Within DFT-r2SCAN, PaRu3Ga2 (space group #164) is found to have an interband contribution to ε2 at 3 eV of 23 and an interband contribution to ε2 at 5 eV of 14.
Li3Y2US6 (space group #12) was studied in DFT-r2SCAN, where its V/N equals 20.9 Å^3/atom.
Within DFT-r2SCAN, Sc3O3(PO4) (space group #160) is found to have an energy above the ground-state hull of 79 meV atom⁻¹, an E_coh per atom of 6.61 eV per atom and a ρ of 3.20 g/cc.
Within DFT-r2SCAN, Ti5Al2C3 (space group R-3m) (remark: metallic, and in good metals electrons carry most of the heat) is found to have an electron thermal conductivity ke at 300 K (WF law) of 46 W/m·K, a Pugh's ratio B/G of 1.20, a longitudinal speed of sound of 8.97 km s⁻¹, a transverse elastic wave velocity vt of 5.63 km s⁻¹, an average sound speed v_avg of 6.20 km s⁻¹, a Debye temperature (ΘD) of 782 K and a glass limit of κ_lat of 2.0 W/m·K.
Within r2SCAN+rVV10, SrPbTe2 (space group #123) is found to have a single-crystal elastic constant C11 of 71.5 GPa, a single-crystal elastic constant C12 of 40.8 GPa, a single-crystal elastic constant C13 of 9.4 GPa, a single-crystal elastic constant C33 of 103 GPa, a single-crystal elastic constant C44 of 12.6 GPa and a single-crystal elastic constant C66 of 46.6 GPa.
Within DFT-r2SCAN, P2Te2O9 (space group #9) is found to have a density-of-states mass of conduction electrons of 5.5 m_e, a Nc at 300 K of 3.3e+20 per cm³, an energy distance from the lowest conduction band to the next of 0.00 eV, a hole effective mass mp* of 3.4 m_e, a mdh* of 3.5 m_e and a VB effective density of states at 300 K of 1.6e+20 per cm³.
CaLa5Te8 (space group #82) was studied in r2SCAN+rVV10, where its unscreened plasma frequency equals 1.44 eV, its rms band velocity at the Fermi level equals 2.07 ×10⁵ m/s, its electrical resistivity times electron MFP equals 50.6 ×10⁻¹⁶ Ω m², its plasma frequency along the direction where it is lowest equals 1.40 eV, its largest principal plasma frequency equals 1.52 eV and its ρλ along the most favorable axis equals 46.7 ×10⁻¹⁶ Ω m².
Within DFT-r2SCAN, BaPtSnSi2 (space group I4mm) is found to have a shear elastic modulus of 45.5 GPa, a modulus of elasticity in tension of 116 GPa, a negative ratio of transverse to axial strain of 0.27, a ρ of 7.57 g/cc, a bulk modulus of 84.7 GPa and an elastic anisotropy (universal index) of 0.05.
Ag6TaF12 (space group #148) was studied in DFT-r2SCAN, where its single-crystal elastic constant C11 equals 55.5 GPa, its single-crystal elastic constant C12 equals 46.3 GPa, its single-crystal elastic constant C13 equals 35.2 GPa, its single-crystal elastic constant C33 equals 55.4 GPa, its single-crystal elastic constant C44 equals 2.6 GPa and its single-crystal elastic constant C14 equals 0.3 GPa.
Hf9W4As (space group #194) was studied in DFT-r2SCAN, where its hafnium 5d occupation number per atom equals 3.0, its Hf 5d-band center vs. EF (occupied states) equals -1.87 eV, its tungsten 5d occupation number per atom equals 5.0, its W 5d-band center vs. EF (occupied states) equals -2.27 eV, its arsenic 4s occupation number per atom equals 1.5 and its As 4s-band center vs. EF (occupied states) equals -12.40 eV.
Within DFT-r2SCAN, Mn5Pd6Sb (space group P2/m) is found to have a DOS at EF with SOC of 0.36 per eV per atom.
RbNpF6 (space group #148) was studied in DFT-r2SCAN, where its energy above the ground-state hull equals 0.0 meV atom⁻¹, its E_coh per atom equals 4.84 eV per atom, its ρ equals 5.27 g/cc and its formation enthalpy with spin-orbit coupling equals -3.565 eV per atom.
Ca2RuAuN (space group #123) was studied in DFT-r2SCAN, where its real relative permittivity (n² − k²) at 633 nm equals -6.2 and its imaginary part of the dielectric function at 633 nm equals 10.
Within DFT-r2SCAN, TlSc2IO8 (space group Cmmm) is found to have an energy above the ground-state hull of 0.0 meV atom⁻¹, an E_coh per atom of 4.73 eV per atom, a ρ of 6.13 g/cc and a formation enthalpy with spin-orbit coupling of -1.868 eV per atom.
Ca7InN4 (space group #55) was studied in DFT-r2SCAN, where its mean Bader effective charge QB of Ca equals 1.37 e, its mean Bader effective charge QB of In equals -1.43 e and its mean Bader effective charge QB of N equals -2.04 e.
Within DFT-r2SCAN, InGa3N4 (space group #8) is found to have an electron effective mass m* along a direction tilted 3° from the reciprocal axis a* of 0.14 m_e, an effective electron mass in the b direction of 0.15 m_e and an electron m* at 3° relative to the c axis of 0.15 m_e.
Within DFT-r2SCAN, CrZn2Ga (space group #123) is found to have an interband contribution to ε2 at 3 eV of 17 and an interband contribution to ε2 at 5 eV of 8.4.
Within DFT-r2SCAN, CsTlPdF6 (space group #74) is found to have a ΔEf of -2.01 eV per atom.
Within r2SCAN+rVV10, the 237Np Mössbauer spectrum of Na3La2NpS6 (space group C2/m) is found to have a Np isomer shift relative to NpAl2 of 22 mm/s.
PuAgSn (space group P63/mmc) was studied in DFT-r2SCAN, where its theoretical Eg equals 0.00 eV.
Li2Sr2AsP (space group #187) was studied in DFT-r2SCAN, where its E(VB) − E(VB−1) equals 0.00 eV.
Within r2SCAN+rVV10, Y5PSe5 (space group C2/m) is found to have an average Bader volume of Y of 15.4 Å3, an average Bader volume of P of 31.3 Å3 and an average Bader volume of Se of 34.1 Å3.
Ca3Ag8Au (space group #160) was studied in DFT-r2SCAN, where its mean Bader effective charge QB of Ca equals 1.39 e, its mean Bader effective charge QB of Ag equals -0.43 e and its mean Bader effective charge QB of Au equals -0.75 e.
Within r2SCAN+U, BaV2SbO8 (space group #147) is found to have a distance between the nearest vanadium and oxygen atoms of 1.65 Å, a distance between the nearest antimony and oxygen atoms of 2.03 Å and a distance between the nearest barium and oxygen atoms of 2.93 Å.